Crystal & System & Method & Remark & Result \\
\hline
Si–P bond cleavage of the SiH$_2$(OH)–PH$_2$ cluster (P-doped Si model) by NH$_2$O⁻ in water & associative attack at 1 molar etchant, with 3 more water molecules included explicitly & LC-ωPBE-D3(BJ)/SMD//B3LYP-D4 & this method missed its lab check & activation free energy at 25 °C (largest rise from the reactants or any earlier minimum) 33.4 kJ/mol; log10 of the per-bond transition state theory rate in s⁻¹ at 25 °C in 1 M etchant 6.9 \\
Ge cluster model Ge(GeH$_3$)(OH)$_2$-GeH$_3$ undergoing Ge-Ge oxidation by peroxyacetic acid in water & stepwise oxidation mechanism, 3 additional explicit waters, etchant concentration 1 mol/L & PBE0-D3(BJ)/SMD//B3LYP-D4 & this method missed its lab check; B3LYP-D4 and ωB97M-V disagree, so the saddle may be misplaced; ωB97M-V's barriers for Ge and SiGe are far above those from measured etch rates & activation free energy at 25 °C (largest rise from the reactants or any earlier minimum) 83.9 kJ/mol; log10 of the per-bond transition state theory rate in s⁻¹ at 25 °C in 1 M etchant -1.9 \\
aqueous-phase rupture of the Si–O linkage by H2O, facilitated by H$_3$PO$_4$, in hafnium silicate modeled as the cluster SiF$_3$-OHf(OH)$_3$ & 3 additional explicit H₂O, etchant at 1 mol L⁻¹, alternative pathway (associative) rather than the lowest found & LC-ωPBE-D3(BJ)/SMD//B3LYP-D4 & this method missed its lab check; rough, as a constrained structure stands in for a saddle; the metal has fewer neighbors than in many solids, so may react far more easily than its film; the metal may hold too few waters; forms with a further bridge, which can be much lower, were left out & activation free energy at 25 °C (largest rise from the reactants or any earlier minimum) 54.4 kJ/mol \\
the aqueous oxidation of the Si-Ge bond of Si(OH)3-GeH3 (a cluster model of SiGe) by H2O2 with F⁻ & 3 further explicit waters, etchant at 1 mol/L, its parts already together, an alternative to the lowest path found, multistep oxidation & PBE0-D3(BJ)/SMD//B3LYP-D4 & this method missed its lab check; ωB97M-V's barriers for Ge and SiGe are far above those from measured etch rates & activation free energy at 25 °C (largest rise from the reactants or any earlier minimum) 62.5 kJ/mol \\
the aqueous cleavage of the Ge-Si bond of Ge(OH)2-Si on an edge of a ten-atom cage cut from silicon and capped with H, as on a (100) face, with Si elsewhere (a cluster model of SiGe) by water & 3 further explicit waters, in pure water, direct path with no adduct & LC-ωPBE-D3(BJ)/SMD//B3LYP-D4 & this method missed its lab check; rough, as its top isn't a saddle; ωB97M-V's barriers for Ge and SiGe are far above those from measured etch rates & activation free energy at 25 °C (largest rise from the reactants or any earlier minimum) 149.2 kJ/mol; lg(k/s⁻¹) per bond from Eyring theory in pure H2O at 25 °C -13.3 \\
the aqueous cleavage of the Ge-O bond of Ge(GeH3)3-OH (a cluster model of germanium) by water & 3 further explicit waters, in pure water, associative path & LC-ωPBE-D3(BJ)/SMD//B3LYP-D4 & this method missed its lab check & activation free energy at 25 °C (largest rise from the reactants or any earlier minimum) 108.3 kJ/mol; lg(k/s⁻¹) per bond from Eyring theory in pure H2O at 25 °C -6.2 \\
the aqueous oxidation of the Ge-Ge bond of GeH(OH)2-GeH3 (a cluster model of germanium) by H2SO5 & 3 further explicit waters, etchant at 1 mol/L, its parts already together, multistep oxidation & ωB97M-V/C-PCM//B3LYP-D4 & this method missed its lab check; B3LYP-D4 and ωB97M-V disagree, so the saddle may be misplaced; probably too high, as this functional overestimates saddles with a long O-O bond; ωB97M-V's barriers for Ge and SiGe are far above those from measured etch rates & activation free energy at 25 °C (largest rise from the reactants or any earlier minimum) 110.4 kJ/mol; log10(k$_{Eyring}$/s⁻¹) per bond at 25 °C with 1 mol/L pre-associated etchant -6.5 \\
breaking of the Ta-O bond in a cluster model of Ta$_2$O$_5$, TaO(OH)$_2$-OTaO(OH)$_2$, on reaction with H$_3$PO$_4$ in the aqueous phase & no additional explicit H2O molecules, 1 mol/L etchant, path in which the incoming group first binds to the metal & r2SCAN-D4/SMD//B3LYP-D4 & this method missed its lab check; the metal has fewer neighbors than in many solids, so may react far more easily than its film; the metal may hold too few waters; ωB97M-V's barriers on metals are below measured ones; forms with a further bridge, which can be much lower, were left out & activation free energy at 25 °C (largest rise from the reactants or any earlier minimum) 61.6 kJ/mol; log10 of the per-bond transition state theory rate in s⁻¹ at 25 °C in 1 M etchant 2.0 \\
Si-Ge bond oxidation by H$_2$O$_2$ + NH$_3$ in water (SiGe, cluster model SiH(OH)$_2$-GeH$_3$) & multi-step oxidation pathway, 3 extra explicit waters, 1 mol L⁻¹ pre-associated etchant & ωB97M-V/C-PCM//B3LYP-D4 & this method missed its lab check; ωB97M-V's barriers for Ge and SiGe are far above those from measured etch rates & activation free energy at 25 °C (largest rise from the reactants or any earlier minimum) 51.5 kJ/mol; log10(k$_{Eyring}$/s⁻¹) per bond at 25 °C with 1 mol/L pre-associated etchant 3.8 \\
OH⁻-mediated Ge–Se bond scission in the GeSe model cluster GeH$_2$(OH)-SeGeH$_3$ in water & 3 extra explicit H2O, [etchant] = 1 M, direct route, no adduct & LC-ωPBE-D3(BJ)/SMD//B3LYP-D4 & this method missed its lab check & activation free energy at 25 °C (largest rise from the reactants or any earlier minimum) 46.5 kJ/mol; log10 of the per-bond transition state theory rate in s⁻¹ at 25 °C in 1 M etchant 4.6 \\
aqueous-phase F⁻ attack that cleaves the Si–N bond of the SiN_x model cluster Si(OH)$_3$-NHSiH$_3$ & 4 additional explicit H₂O, etchant at 1 mol L⁻¹, alternative pathway (associative) rather than the lowest found & ωB97M-V/C-PCM//B3LYP-D4 & this method missed its lab check; ωB97M-V's Si-N barriers are far below those from measured etch rates & activation free energy at 25 °C (largest rise from the reactants or any earlier minimum) 59.0 kJ/mol \\
oxidation of the Si-Si bond in the SiH(OSiH$_3$)$_2$-SiH$_3$ cluster (a model for the native oxide of silicon) by H$_2$O$_2$ in the presence of HCl in aqueous medium & 3 extra explicit H2O, preassociated etchant at 1 mol/L, concerted oxidation & ωB97M-V/C-PCM//B3LYP-D4 & this method missed its lab check & activation free energy at 25 °C (largest rise from the reactants or any earlier minimum) 121.4 kJ/mol; log10(k$_{Eyring}$/s⁻¹) per bond at 25 °C with 1 mol/L pre-associated etchant -8.5 \\
breaking of the Sn-O bond in a cluster model of SnO$_2$, Sn(OH)$_2$F-OSn(OH)$_3$, on reaction with HF in the aqueous phase & +3 explicit H₂O, c(etchant) = 1 mol/L, metal first coordinates the entering group, alternative to the most favorable path found & ωB97M-V/SMD//B3LYP-D4 & this method missed its lab check; the metal has fewer neighbors than in many solids, so may react far more easily than its film; the metal may hold too few waters; ωB97M-V's barriers on metals are below measured ones; forms with a further bridge, which can be much lower, were left out & activation free energy at 25 °C (largest rise from the reactants or any earlier minimum) 70.0 kJ/mol \\
the aqueous cleavage of the Si-Si bond of SiH2(SiH3)-SiH3 (a cluster model of silicon) by water & 6 further explicit waters, in pure water, direct path with no adduct & ωB97M-V/C-PCM//B3LYP-D4 & this method missed its lab check & activation free energy at 25 °C (largest rise from the reactants or any earlier minimum) 137.8 kJ/mol; lg(k/s⁻¹) per bond from Eyring theory in pure H2O at 25 °C -11.3 \\
the aqueous cleavage of the Si-O bond of Si(CF3)(OH)2-OSiH3 (a cluster model of a low-k film or a silane's monolayer) by acid hydrolysis with H3O⁺ & 3 further explicit waters, etchant at 1 mol/L, associative path & PBE0-D3(BJ)/SMD//B3LYP-D4 & this method missed its lab check; probably too high, as the hydronium must stay beside the bond & activation free energy at 25 °C (largest rise from the reactants or any earlier minimum) 85.8 kJ/mol; log10 of the per-bond transition state theory rate in s⁻¹ at 25 °C in 1 M etchant -2.2 \\
the aqueous oxidation of the Ge-Si bond of GeH3-SiH3 (a cluster model of SiGe) by H2O2 with F⁻ & 3 further explicit waters, etchant at 1 mol/L, its parts already together, multistep oxidation & ωB97M-V/SMD//B3LYP-D4 & this method missed its lab check; ωB97M-V's barriers for Ge and SiGe are far above those from measured etch rates & activation free energy at 25 °C (largest rise from the reactants or any earlier minimum) 96.5 kJ/mol; log10(k$_{Eyring}$/s⁻¹) per bond at 25 °C with 1 mol/L pre-associated etchant -4.1 \\
reaction of the F⁻ anion with Ti(OH)$_3$–OTi(OH)$_3$ (model compound for TiO$_2$) that cleaves the Ti–O linkage in water & 2 added explicit waters, c(etchant) = 1 mol/L, via initial addition of the new group to the metal & ωB97M-V/C-PCM//B3LYP-D4 & this method missed its lab check; the metal has fewer neighbors than in many solids, so may react far more easily than its film; the metal may hold too few waters; ωB97M-V's barriers on metals are below measured ones; forms with a further bridge, which can be much lower, were left out & activation free energy at 25 °C (largest rise from the reactants or any earlier minimum) 36.3 kJ/mol; log10 of the per-bond transition state theory rate in s⁻¹ at 25 °C in 1 M etchant 6.4 \\
aqueous cleavage of the Sn-O bond of Sn(CH3)2(OH)-OSn(OH)2CH3 (a cluster model of a tin-oxo resist) by water & hydrolysis pathway, in pure water, 3 extra water molecules treated explicitly & PBE0-D3(BJ)/SMD//B3LYP-D4 & this method missed its lab check; rough, as its top isn't a saddle; the metal has fewer neighbors than in many solids, so may react far more easily than its film; the metal may hold too few waters; ωB97M-V's barriers on metals are below measured ones; forms with a further bridge, which can be much lower, were left out & activation free energy at 25 °C (largest rise from the reactants or any earlier minimum) 18.7 kJ/mol; lg(k/s⁻¹) per bond from Eyring theory in pure H2O at 25 °C 9.5 \\
Si–Ge bond scission in aqueous Si(GeH$_3$)$_2$(OH)-GeH$_3$, a molecular model of SiGe, by H2O with the aid of H$_3$PO$_4$ & 3 additional explicit H₂O, etchant at 1 mol L⁻¹, alternative pathway (associative) rather than the lowest found & PBE0-D3(BJ)/SMD//B3LYP-D4 & this method missed its lab check; ωB97M-V's barriers for Ge and SiGe are far above those from measured etch rates & activation free energy at 25 °C (largest rise from the reactants or any earlier minimum) 101.3 kJ/mol \\
aqueous cleavage of the Si-Ge bond of SiH-Ge at a corner of a ten-atom cage cut from silicon and capped with H, as on a (111) face, with Si elsewhere (a cluster model of SiGe) by HF & microsolvated by 3 extra waters, 1 mol/L etchant, direct reaction without forming an adduct, not the most favorable path found & ωB97M-V/C-PCM//B3LYP-D4 & this method missed its lab check; ωB97M-V's barriers for Ge and SiGe are far above those from measured etch rates & activation free energy at 25 °C (largest rise from the reactants or any earlier minimum) 130.3 kJ/mol \\
oxidation of the Ge–Ge bond in the Ge model cluster Ge(GeH$_3$)$_3$-GeH$_3$ by aqueous H$_2$SO$_5$ & 3 extra explicit H2O, preassociated etchant at 1 mol/L, concerted oxidation & LC-ωPBE-D3(BJ)/SMD//B3LYP-D4 & this method missed its lab check; ωB97M-V's barriers for Ge and SiGe are far above those from measured etch rates & activation free energy at 25 °C (largest rise from the reactants or any earlier minimum) 163.5 kJ/mol; log10(k$_{Eyring}$/s⁻¹) per bond at 25 °C with 1 mol/L pre-associated etchant -15.9 \\
breaking of the Sc-N bond in a cluster model of ScN, Sc(OH)$_2$(H$_2$O)-NHSc(OH)$_2$(H$_2$O), on reaction with H$_3$PO$_4$ in the aqueous phase & 3 added explicit waters, c(etchant) = 1 mol/L, via initial addition of the new group to the metal & r2SCAN-D4/SMD//B3LYP-D4 & this method missed its lab check; the metal has fewer neighbors than in many solids, so may react far more easily than its film; the metal may hold too few waters; ωB97M-V's barriers on metals are below measured ones; forms with a further bridge, which can be much lower, were left out & overall free-energy barrier ΔG‡ (25 °C, largest climb from the reactants or any earlier minimum, even an off-pathway one) 58.2 kJ/mol; log10 of the per-bond transition state theory rate in s⁻¹ at 25 °C in 1 M etchant 2.6 \\
Si-Br scission by HF$_2$⁻ (aq., SiH$_2$(SiH$_3$)-Br cluster for post-halogen-etch Si) & associative attack at 1 molar etchant, with 3 more water molecules included explicitly & LC-ωPBE-D3(BJ)/SMD//B3LYP-D4 & this method missed its lab check; rough, as its top isn't a saddle & activation free energy at 25 °C (largest rise from the reactants or any earlier minimum) 28.7 kJ/mol; log10 of the per-bond transition state theory rate in s⁻¹ at 25 °C in 1 M etchant 7.8 \\
attack of aqueous F⁻ on the oxide of SiGe (modeled by the Ge(OH)$_3$-OSiH$_3$ cluster) with rupture of the Ge–O bond & no additional explicit waters, 1 M etchant, associative pathway & PBE0-D3(BJ)/SMD//B3LYP-D4 & this method missed its lab check; with so few waters the barrier may be far off & activation free energy at 25 °C (largest rise from the reactants or any earlier minimum) 64.3 kJ/mol; log10 of the per-bond transition state theory rate in s⁻¹ at 25 °C in 1 M etchant 1.5 \\